Relaxed structures from a DFT study of interstitial Mg at the threading mixed (a+c) dislocation in AlN (P63mc)

They can include metastable forms and reference structures, such as a clean host or a free molecule. Learned potentials proposed many of the starting structures, and made any amorphous part.

The defect in the dipole's cell (Al336MgN336, charge +1, net moment 1 μB), relaxed in r2SCAN:
673
Lattice="18.421 -18.8895 1.8583 18.7425 18.8895 -2.6399 0 0 9.9566" pbc="T T T"
N 21.318 8.984 -1.517
N 22.907 11.656 -1.53
Al 27.473 7.25 -1.409
N 19.849 11.699 -1.395
N 16.716 11.759 -1.426
Al 25.934 9.863 -1.265
Al 13.477 9.981 -1.175
N 18.575 14.419 -1.173
N 21.612 14.376 -1.245
N 15.515 14.522 -1.173
Al 24.431 7.208 -1.079
Al 26.063 4.574 -1.048
Al 15.105 7.225 -1.006
Al 22.878 9.873 -0.989
Al 24.472 12.526 -1.006
Al 18.257 7.223 -0.882
Al 21.367 7.203 -0.907
Al 16.653 9.931 -0.924
Al 19.792 9.896 -0.873
Al 15.163 12.682 -0.858
N 20.451 17.106 -0.919
N 17.395 17.173 -0.859
Al 27.924 2.013 -0.754
Al 16.832 4.528 -0.805
Al 19.955 4.524 -0.775
Al 23.034 4.518 -0.847
Al 21.426 12.571 -0.794
Al 24.851 1.844 -0.682
Al 18.327 12.602 -0.743
Al 34.561 1.038 -0.556
Al 31.402 1.188 -0.577
Al 18.676 1.828 -0.59
Al 21.765 1.822 -0.617
Al 29.512 -0.513 -0.527
Al 17.124 15.344 -0.472
Al 20.152 15.292 -0.517
Al 26.616 -0.822 -0.433
N 31.922 4.73 -0.304
Mg 30.806 -2.789 -0.159
Al 18.985 18.027 -0.199
Al 9.457 0.46 -0.068
Al 33.42 3.706 -0.059
Al 28.289 -3.547 -0.027
N 7.102 4.411 -0.014
Al 6.579 0.786 0.069
Al 3.532 0.876 0.094
Al 13.175 -3.675 0.229
N 28.948 4.702 0.311
N 8.829 7.086 0.284
Al 30.246 -6.1 0.419
Al 5.442 3.54 0.399
N 10.389 9.894 0.412
N 10.383 4.272 0.471
N 27.42 7.272 0.471
N 8.731 -4.664 0.637
Al 8.632 3.436 0.602
N 11.966 7.123 0.636
N 25.891 9.891 0.619
Al 11.764 -6.365 0.706
Al 30.553 4.065 0.662
Al 7.191 6.2 0.692
N 13.52 9.965 0.745
N 7.178 -7.273 0.797
N 26.053 4.558 0.833
N 24.412 7.211 0.808
Al 28.997 6.453 0.886
N 15.126 7.211 0.908
N 22.853 9.891 0.903
N 24.418 12.568 0.882
Al 10.251 -9.013 0.976
Al 10.281 -3.861 0.999
N 13.681 4.422 0.954
N 23.051 4.504 1.046
Al 10.365 6.125 1.027
N 18.271 7.219 1.022
N 21.367 7.202 0.989
Al 27.462 9.027 1.044
N 16.668 9.94 0.985
N 19.784 9.909 1.026
N 32.804 -1.502 1.054
N 28.058 1.957 1.147
N 16.856 4.508 1.103
N 19.978 4.511 1.126
N 21.386 12.603 1.103
N 15.177 12.705 1.053
Al 8.748 -6.409 1.207
N 5.849 -4.575 1.183
N 29.79 -1.142 1.166
N 24.914 1.815 1.218
Al 11.933 8.979 1.166
N 18.305 12.631 1.161
N 34.556 1.068 1.342
N 31.419 1.305 1.325
N 12.508 1.621 1.322
N 15.609 1.774 1.304
N 18.704 1.809 1.312
N 21.802 1.803 1.285
Al 25.974 6.349 1.309
Al 13.526 11.793 1.338
Al 27.613 3.75 1.38
Al 13.557 6.269 1.407
Al 24.408 8.987 1.377
N 20.074 15.334 1.38
N 17.005 15.376 1.429
Al 32.694 -3.289 1.54
N 7.818 -1.966 1.507
N 20.51 -0.901 1.51
N 23.598 -0.899 1.485
N 26.709 -0.851 1.463
Al 12.164 3.449 1.532
Al 22.926 6.304 1.545
Al 15.073 9.037 1.46
N 4.766 -1.832 1.631
N 11.327 -1.327 1.63
N 14.35 -0.986 1.626
N 17.429 -0.909 1.554
Al 24.616 3.623 1.636
Al 16.712 6.326 1.595
Al 19.837 6.316 1.636
Al 18.223 9.02 1.597
Al 21.335 8.99 1.566
Al 16.706 11.732 1.642
Al 22.922 11.653 1.56
N 22.33 -14.39 1.722
N 19.217 -14.333 1.749
Al 7.407 -3.745 1.74
N 19.211 -3.607 1.732
N 22.287 -3.613 1.698
N 25.383 -3.598 1.738
Al 34.389 -0.743 1.748
Al 15.322 3.593 1.709
Al 21.549 3.612 1.744
Al 19.846 11.686 1.685
N 18.912 18.068 1.696
N 9.427 0.491 1.794
Al 18.449 3.622 1.768
N 33.372 3.76 1.811
Al 21.589 14.357 1.842
N 16.155 -14.274 1.913
N 24.069 -11.75 1.921
N 20.924 -11.69 1.872
N 19.413 -8.995 1.948
N 22.526 -9.03 1.914
N 17.824 -6.304 1.946
N 20.908 -6.318 1.851
N 24.021 -6.332 1.872
N 16.158 -3.627 1.851
N 28.486 -3.581 1.859
Al 31.325 -0.541 1.85
Al 23.388 0.917 1.917
Al 26.543 0.983 1.86
Al 18.525 14.392 1.907
Al 15.393 14.459 1.914
Al 18.888 -17.96 2
N 17.828 -11.647 1.978
N 25.665 -9.058 2.021
N 27.151 -6.315 2.015
Al 4.437 -3.639 2.01
N 6.584 0.824 1.958
Al 14.132 0.844 2.002
N 3.543 0.904 1.991
Al 17.196 0.907 1.979
Al 20.282 0.912 1.958
N 16.335 -8.974 2.124
N 13.148 -3.753 2.094
Al 25.189 -1.766 2.144
Al 28.32 -1.753 2.119
Al 29.773 1.893 2.113
Al 33.06 1.973 2.087
Al 20.746 -15.289 2.237
N 14.777 -11.59 2.245
N 14.769 -6.337 2.176
Al 19.002 -1.795 2.19
Al 22.082 -1.796 2.154
Al 11.186 0.53 2.175
Al 17.357 17.136 2.216
Al 20.42 17.082 2.157
Al 17.683 -15.238 2.331
Al 15.94 -1.816 2.272
Al 9.502 -1.48 2.339
Al 6.377 -1.01 2.296
N 5.46 3.575 2.305
Al 22.467 -12.621 2.426
N 13.263 -8.967 2.445
N 30.389 -6.144 2.368
Al 17.717 -4.502 2.437
Al 20.77 -4.508 2.351
Al 23.858 -4.508 2.354
Al 12.903 -1.963 2.391
Al 3.296 -0.916 2.374
N 30.391 3.695 2.427
Al 19.372 -12.576 2.461
Al 20.965 -9.907 2.502
Al 24.079 -9.948 2.536
Al 19.381 -7.201 2.508
Al 22.469 -7.222 2.466
Al 26.988 -4.483 2.468
N 8.649 3.445 2.495
Al 17.889 -9.878 2.615
Al 25.593 -7.233 2.552
N 11.712 -6.338 2.584
Al 14.71 -4.546 2.645
N 7.212 6.216 2.6
Al 16.317 -12.532 2.651
N 11.727 -11.586 2.669
Al 27.227 -9.964 2.716
Al 16.333 -7.197 2.684
Al 8.213 1.602 2.657
Al 5.138 1.748 2.676
Al 2.066 1.811 2.697
Al 28.763 -7.138 2.776
N 10.15 -3.653 2.77
Al 31.97 4.584 2.82
N 28.957 6.361 2.767
Al 14.839 -9.839 2.878
N 10.201 -8.99 2.857
N 10.419 6.125 2.95
N 27.423 8.982 2.926
Al 13.316 -12.433 3.041
Al 13.292 -7.2 3.006
Al 30.485 -4.332 2.988
Al 7.104 4.372 3.049
N 8.69 -6.356 3.085
Al 11.706 -4.548 3.1
N 11.972 8.963 3.085
N 25.933 6.303 3.196
Al 11.786 -9.837 3.264
N 32.358 -3.374 3.32
N 27.538 3.652 3.256
N 13.588 6.253 3.318
Al 8.795 7.069 3.343
N 24.375 8.964 3.266
N 13.555 11.805 3.255
N 12.146 3.457 3.424
N 22.891 6.279 3.439
N 15.094 9.037 3.373
N 22.906 11.656 3.449
Al 10.264 -7.24 3.451
N 24.558 3.584 3.527
Al 29.066 4.641 3.462
N 16.71 6.314 3.501
N 19.816 6.301 3.536
N 18.222 9.025 3.5
N 21.318 8.985 3.462
Al 10.345 9.869 3.465
N 7.299 -3.657 3.605
N 34.289 -0.741 3.631
N 15.302 3.572 3.615
N 21.504 3.582 3.643
Al 10.419 4.296 3.553
Al 27.476 7.244 3.571
N 19.847 11.702 3.584
N 16.716 11.767 3.555
N 31.326 -0.571 3.723
N 18.417 3.597 3.671
Al 11.946 7.128 3.695
Al 25.936 9.86 3.714
N 21.603 14.377 3.734
Al 8.85 -4.62 3.757
N 23.329 0.88 3.818
N 26.448 0.939 3.762
Al 13.491 9.957 3.814
N 18.546 14.423 3.807
N 15.418 14.536 3.823
N 18.893 -17.934 3.9
Al 7.224 -7.25 3.897
N 4.356 -3.589 3.9
N 14.104 0.807 3.897
N 17.161 0.872 3.878
N 20.237 0.879 3.859
N 29.592 1.332 3.873
Al 26.067 4.571 3.933
Al 24.433 7.207 3.9
N 25.138 -1.803 4.044
N 28.254 -1.71 4.029
N 11.165 0.559 4.05
N 33.031 2.035 3.973
Al 13.656 4.463 4.015
Al 15.109 7.218 3.974
Al 22.879 9.873 3.989
Al 24.472 12.525 3.973
N 20.753 -15.264 4.139
N 18.96 -1.831 4.088
N 22.04 -1.83 4.054
Al 32.698 -1.657 4.145
Al 23.036 4.517 4.131
Al 18.258 7.223 4.097
Al 21.368 7.203 4.071
Al 16.655 9.931 4.054
Al 19.793 9.897 4.105
Al 15.153 12.667 4.129
N 20.442 17.107 4.057
N 17.376 17.174 4.117
N 17.672 -15.211 4.224
N 20.737 -4.534 4.248
N 15.898 -1.858 4.167
N 9.444 -1.376 4.239
N 6.312 -0.954 4.197
Al 27.896 1.998 4.232
Al 16.833 4.526 4.174
Al 19.957 4.524 4.203
Al 18.326 12.603 4.239
Al 21.426 12.571 4.185
N 22.472 -12.6 4.327
Al 5.86 -4.594 4.283
N 17.671 -4.536 4.33
N 23.834 -4.535 4.256
N 12.883 -2.02 4.269
N 3.228 -0.867 4.272
Al 24.851 1.839 4.287
N 19.36 -12.56 4.356
N 20.952 -9.902 4.401
N 24.084 -9.943 4.441
N 19.351 -7.216 4.403
N 22.455 -7.233 4.368
N 26.959 -4.493 4.369
Al 34.534 1.008 4.406
Al 31.462 1.173 4.434
Al 12.509 1.688 4.393
Al 15.591 1.803 4.379
Al 18.677 1.827 4.387
Al 21.766 1.82 4.36
N 16.283 -12.521 4.538
N 17.858 -9.879 4.507
N 25.597 -7.241 4.463
N 14.646 -4.587 4.528
Al 26.641 -0.825 4.531
Al 29.591 -0.548 4.472
N 8.16 1.666 4.547
Al 20.139 15.293 4.46
Al 17.09 15.351 4.511
Al 17.423 -17.014 4.633
N 27.243 -9.984 4.63
N 16.283 -7.221 4.572
Al 7.763 -2.039 4.609
Al 17.411 -0.886 4.632
Al 20.484 -0.885 4.588
Al 23.563 -0.881 4.561
N 5.092 1.794 4.573
N 2.012 1.851 4.594
N 28.762 -7.207 4.685
Al 4.733 -1.861 4.71
Al 11.3 -1.205 4.726
Al 14.337 -0.944 4.704
N 31.843 4.648 4.678
Al 19.254 -14.364 4.834
Al 22.351 -14.417 4.798
N 14.785 -9.872 4.764
N 30.107 -4.433 4.798
Al 19.197 -3.592 4.813
Al 22.265 -3.6 4.772
Al 25.353 -3.578 4.796
Al 18.978 18.028 4.778
N 13.232 -12.528 4.92
N 13.231 -7.237 4.889
Al 20.899 -6.308 4.929
Al 24.001 -6.321 4.944
Al 16.157 -3.602 4.937
Al 28.493 -3.522 4.909
Al 9.456 0.46 4.911
Al 33.406 3.695 4.926
Al 16.208 -14.314 5.003
Al 24.063 -11.76 4.99
Al 20.937 -11.701 4.951
Al 19.422 -8.993 5.03
Al 22.519 -9.027 4.989
Al 17.828 -6.295 5.031
N 11.619 -4.631 4.967
Al 6.576 0.786 5.048
N 7.098 4.407 4.963
Al 17.859 -11.661 5.064
N 11.735 -9.881 5.145
Al 25.644 -9.055 5.088
Al 27.133 -6.291 5.078
Al 3.526 0.876 5.072
Al 16.356 -8.98 5.216
Al 13.175 -3.676 5.208
Al 14.813 -11.635 5.347
N 10.205 -7.28 5.329
Al 14.789 -6.318 5.272
N 28.967 4.644 5.318
N 8.823 7.074 5.26
Al 30.286 -6.217 5.374
Al 5.438 3.539 5.377
N 10.382 4.269 5.449
N 27.429 7.253 5.448
N 10.368 9.853 5.382
Al 13.304 -8.981 5.542
N 8.73 -4.665 5.615
Al 8.63 3.434 5.579
N 11.965 7.117 5.614
N 25.895 9.884 5.597
Al 11.764 -6.367 5.685
Al 30.53 3.893 5.748
Al 7.186 6.194 5.671
N 13.512 9.968 5.734
Al 11.781 -11.618 5.77
N 7.178 -7.275 5.776
N 26.055 4.549 5.815
N 24.414 7.208 5.787
N 13.681 4.421 5.933
Al 29.004 6.415 5.868
N 15.125 7.212 5.888
N 22.854 9.889 5.881
N 24.419 12.565 5.86
Al 10.252 -9.016 5.956
Al 10.281 -3.862 5.978
N 32.732 -1.523 6.046
N 23.046 4.506 6.024
Al 10.363 6.121 6.005
N 18.269 7.221 6
N 21.367 7.203 5.967
Al 27.466 9.013 6.021
N 16.664 9.945 5.961
N 19.783 9.91 6.004
N 15.156 12.719 6.036
N 27.951 1.931 6.109
N 16.855 4.509 6.082
N 19.975 4.512 6.104
Al 11.928 8.969 6.147
N 18.302 12.632 6.142
N 21.387 12.601 6.082
Al 8.749 -6.41 6.185
N 5.846 -4.575 6.161
N 24.876 1.818 6.19
N 34.536 1.083 6.304
N 31.455 1.322 6.314
N 12.507 1.62 6.301
N 15.607 1.774 6.282
N 18.699 1.81 6.29
N 21.788 1.805 6.261
Al 25.977 6.342 6.287
Al 13.49 11.812 6.325
N 26.627 -0.841 6.426
N 29.574 -0.593 6.355
Al 27.608 3.723 6.377
Al 13.557 6.267 6.386
Al 15.068 9.042 6.44
Al 24.409 8.984 6.356
N 20.082 15.335 6.356
N 17.03 15.391 6.403
N 17.362 -16.982 6.524
Al 32.597 -3.271 6.527
N 7.816 -1.966 6.486
N 17.425 -0.909 6.532
N 20.5 -0.9 6.487
N 23.571 -0.896 6.46
Al 12.163 3.448 6.51
Al 22.925 6.304 6.523
Al 21.335 8.99 6.544
Al 22.923 11.651 6.538
N 4.762 -1.832 6.609
N 11.326 -1.328 6.608
N 14.348 -0.987 6.605
Al 24.607 3.625 6.613
Al 16.711 6.328 6.574
Al 19.836 6.317 6.614
Al 18.22 9.022 6.575
Al 16.696 11.737 6.621
N 22.326 -14.391 6.7
N 19.208 -14.337 6.728
Al 7.406 -3.745 6.718
N 19.206 -3.608 6.71
N 22.274 -3.613 6.672
N 25.344 -3.59 6.699
Al 34.372 -0.731 6.681
Al 15.321 3.593 6.687
Al 18.447 3.622 6.746
Al 21.544 3.613 6.722
Al 19.845 11.685 6.664
N 18.942 18.074 6.672
N 20.906 -6.319 6.829
N 16.155 -3.628 6.829
N 28.415 -3.51 6.812
Al 31.334 -0.549 6.841
N 9.426 0.49 6.772
Al 26.466 0.982 6.847
N 33.377 3.783 6.796
Al 21.594 14.356 6.82
N 16.137 -14.279 6.89
N 24.066 -11.752 6.898
N 20.92 -11.692 6.85
N 19.409 -8.997 6.926
N 22.524 -9.032 6.892
N 17.821 -6.308 6.925
N 24.017 -6.331 6.851
N 6.582 0.824 6.936
Al 20.273 0.912 6.936
Al 23.363 0.918 6.895
Al 29.582 1.328 6.9
Al 18.536 14.394 6.885
Al 15.412 14.488 6.891
Al 18.878 -17.965 6.98
N 17.82 -11.651 6.955
N 25.663 -9.059 6.997
N 27.153 -6.3 6.996
Al 4.433 -3.639 6.988
Al 14.13 0.844 6.98
N 3.539 0.904 6.969
Al 17.193 0.907 6.957
N 16.327 -8.984 7.103
N 13.147 -3.755 7.073
Al 22.065 -1.797 7.131
Al 25.14 -1.766 7.121
Al 28.214 -1.659 7.091
Al 33.053 2 7.089
Al 20.437 17.081 7.137
Al 20.74 -15.291 7.216
N 14.753 -11.618 7.228
N 14.766 -6.34 7.155
Al 15.938 -1.817 7.25
Al 18.995 -1.797 7.168
Al 11.185 0.53 7.154
Al 17.403 17.146 7.192
Al 17.669 -15.245 7.307
N 30.304 -6.274 7.275
Al 20.761 -4.509 7.328
Al 23.83 -4.51 7.329
Al 9.501 -1.48 7.317
Al 6.376 -1.011 7.274
N 5.459 3.574 7.283
Al 19.366 -12.579 7.439
Al 22.464 -12.623 7.404
N 13.258 -8.975 7.424
Al 22.465 -7.225 7.445
Al 17.714 -4.504 7.416
Al 26.883 -4.46 7.414
Al 12.902 -1.964 7.369
Al 3.292 -0.916 7.351
Al 20.962 -9.909 7.481
Al 24.076 -9.949 7.513
Al 19.378 -7.204 7.487
Al 25.584 -7.234 7.527
N 8.648 3.445 7.472
N 30.419 3.732 7.516
Al 16.309 -12.538 7.632
N 11.716 -11.602 7.645
Al 17.885 -9.881 7.594
N 11.712 -6.341 7.563
Al 14.709 -4.549 7.623
Al 29.77 -4.544 7.621
Al 8.212 1.602 7.635
N 7.212 6.216 7.579
Al 27.212 -9.986 7.697
Al 16.329 -7.203 7.662
N 10.151 -3.655 7.749
Al 5.137 1.747 7.654
Al 2.063 1.811 7.675
N 28.949 6.381 7.743
N 10.201 -8.996 7.836
Al 28.715 -7.223 7.77
Al 31.97 4.633 7.796
Al 14.829 -9.855 7.855
N 10.418 6.126 7.928
N 27.42 8.987 7.903
Al 13.284 -12.486 8.016
Al 13.29 -7.206 7.985
Al 7.104 4.372 8.028
N 8.691 -6.359 8.063
Al 11.706 -4.551 8.079
N 11.965 8.967 8.063
Al 11.783 -9.851 8.244
N 27.528 3.654 8.244
N 25.93 6.306 8.174
N 24.374 8.965 8.244
N 13.511 11.855 8.236
N 32.436 -3.244 8.344
N 13.586 6.255 8.296
Al 8.796 7.071 8.325
Al 10.264 -7.245 8.429
N 12.146 3.458 8.402
Al 29.061 4.646 8.405
N 22.89 6.279 8.418
N 15.085 9.049 8.35
N 24.554 3.585 8.506
Al 10.42 4.298 8.533
N 16.707 6.317 8.479
N 19.814 6.301 8.514
N 18.22 9.024 8.478
Al 10.346 9.879 8.459
N 7.301 -3.658 8.582
N 34.392 -0.668 8.566
N 15.301 3.573 8.594
N 18.416 3.598 8.65
N 21.502 3.583 8.622
Al 8.851 -4.623 8.735
N 31.335 -0.635 8.722
Al 11.945 7.132 8.674
N 20.236 0.88 8.838
N 23.328 0.884 8.8
N 26.449 0.949 8.758
N 29.558 1.274 8.789
N 18.886 -17.933 8.879
Al 7.226 -7.255 8.874
N 4.36 -3.591 8.877
N 14.104 0.808 8.875
N 17.16 0.873 8.856
N 22.03 -1.828 9.033
N 25.113 -1.802 9.029
N 28.184 -1.713 8.968
N 11.166 0.559 9.028
N 33.024 2.026 8.977
Al 13.656 4.465 8.993
N 20.752 -15.264 9.116
N 15.897 -1.857 9.145
N 18.956 -1.83 9.066
Al 32.883 -1.522 9.104
N 17.671 -15.21 9.199
N 20.725 -4.535 9.226
N 23.798 -4.538 9.232
N 12.883 -2.02 9.247
N 9.446 -1.376 9.218
N 6.317 -0.954 9.175
N 3.239 -0.867 9.249
N 19.361 -12.56 9.333
N 22.472 -12.601 9.305
N 22.449 -7.237 9.346
Al 5.862 -4.596 9.261
N 17.668 -4.534 9.308
N 26.84 -4.515 9.315
N 20.952 -9.904 9.379
N 24.081 -9.947 9.418
N 25.581 -7.254 9.435
N 19.349 -7.216 9.382
N 29.814 -4.459 9.43
Al 12.509 1.688 9.371
Al 15.591 1.804 9.357
N 16.29 -12.513 9.517
N 17.86 -9.876 9.485
N 16.284 -7.217 9.549
N 14.645 -4.586 9.506
Al 23.55 -0.877 9.544
N 8.162 1.667 9.525
Al 17.412 -17.013 9.605
N 27.242 -9.983 9.613
Al 7.765 -2.04 9.587
Al 17.409 -0.885 9.611
Al 20.479 -0.883 9.568
N 5.096 1.795 9.551
N 2.02 1.854 9.572
N 14.79 -9.858 9.739
N 28.75 -7.198 9.685
Al 4.74 -1.862 9.688
Al 11.301 -1.204 9.705
Al 14.337 -0.943 9.682
Al 19.254 -14.364 9.81
Al 22.351 -14.418 9.776
Al 19.192 -3.591 9.792
Al 22.246 -3.599 9.755
Al 25.293 -3.578 9.795
N 13.245 -12.489 9.89
Al 20.938 -11.702 9.929
N 13.231 -7.234 9.867
Al 20.896 -6.308 9.907
Al 23.991 -6.324 9.922
N 11.619 -4.63 9.946
Al 16.156 -3.6 9.916
Al 16.215 -14.304 9.983
Al 24.062 -11.762 9.969
Al 17.864 -11.657 10.043
Al 19.423 -8.992 10.008
Al 22.518 -9.029 9.968
Al 17.828 -6.292 10.009
N 11.735 -9.873 10.124
Al 25.639 -9.059 10.069
Al 27.1 -6.3 10.063
Al 16.36 -8.973 10.192
Al 14.79 -6.315 10.249
Al 14.821 -11.618 10.317
N 10.204 -7.277 10.308
Al 13.306 -8.977 10.518
Al 11.781 -11.612 10.742
N 17.376 -16.966 11.502
